First-principles data

We ran HSE06 on AgMnCdAlO$_{4}$ [I$\bar{4}$] and found that its net magnetic moment μ is 0.62 μB per atom.